Computed values

1. cubic SrO(100) covered by fcc Cu(100): r2SCAN+rVV10 with HSE06 band edges (remark: this method failed a lab check: a barrier's change between two metals on one substrate) n-type Schottky barrier 1.62 eV, p-type Schottky barrier 3.15 eV
2. Pm-3m YZn(100) on Pnma BaCO3(001), fit 2: r2SCAN+rVV10 with HSE06 band edges (remark: this method failed a lab check: a barrier's change between two metals on one substrate) n-type Schottky barrier 2.33 eV, p-type Schottky barrier 3.94 eV
3. orthorhombic CaZrO3(100) covered by cubic LaPt2(110): r2SCAN+rVV10 with HSE06 band edges (remark: this method failed a lab check: a barrier's change between two metals on one substrate) n-type Schottky barrier 1.18 eV, p-type Schottky barrier 4.45 eV
4. P-6m2 WC(10-10) on Cc Cu2SiS3(010): r2SCAN+rVV10 with HSE06 band edges (remark: this method failed a lab check: a barrier's change between two metals on one substrate) n-type Schottky barrier 1.40 eV, p-type Schottky barrier 1.10 eV
5. cubic Dy2O3(110) covered by CrB-type NiB(010): r2SCAN+rVV10 with HSE06 band edges (remark: this method failed a lab check: a barrier's change between two metals on one substrate; 4f levels left out) n-type Schottky barrier 2.69 eV, p-type Schottky barrier 2.80 eV
6. ML WSSe (Se side down) contacted by Pb(100): r2SCAN+rVV10 with HSE06 band edges (remark: this method failed a lab check: a barrier's change between two contacts, against spectra) n-type Schottky barrier 0.766 eV, p-type Schottky barrier 1.16 eV
7. orthorhombic Sr3Sn2O7(100) covered by fcc Pt(100): r2SCAN+rVV10 with HSE06 band edges (remark: this method failed a lab check: a barrier's change between two metals on one substrate) n-type Schottky barrier 0.923 eV, p-type Schottky barrier 3.21 eV
8. cubic BAs(110) covered by orthorhombic ZrTe5(021): r2SCAN+rVV10 with HSE06 band edges (remark: this method failed a lab check: a barrier's change between two metals on one substrate) n-type Schottky barrier 1.22 eV, p-type Schottky barrier 0.538 eV
9. brownmillerite Ba2In2O5(100) covered by fcc Au(110): r2SCAN+rVV10 with HSE06 band edges (remark: this method failed a lab check: a barrier's change between two metals on one substrate) n-type Schottky barrier 1.29 eV, p-type Schottky barrier 0.892 eV
10. antifluorite K2Te(111) covered by fcc Al(111): r2SCAN+rVV10 with HSE06 band edges (remark: this method failed a lab check: a barrier's change between two metals on one substrate) n-type Schottky barrier 1.14 eV, p-type Schottky barrier 1.64 eV
11. tetragonal AlGaAs2(100) [zincblende (110)] covered by rhombohedral Bi(0001): r2SCAN+rVV10 with HSE06 band edges (remark: this method failed a lab check: a barrier's change between two metals on one substrate) n-type Schottky barrier 1.06 eV, p-type Schottky barrier 0.694 eV
12. rhombohedral KPrO2(0001) covered by hexagonal AuSn(0001): r2SCAN+rVV10 with HSE06 band edges (remark: this method failed a lab check: a barrier's change between two metals on one substrate; 4f levels left out) n-type Schottky barrier 4.29 eV, p-type Schottky barrier 0.731 eV